Simulation summary

| formula | space group | method | volume [A^3/atom] |
|---|---|---|---|
| Na2 Se4 Si1 Tl2 | P2₁ | r2SCAN+rVV10 | 27.4 |
| Co1 Ga1 La2 O6 | P4/m | r2SCAN+U | 11.3 |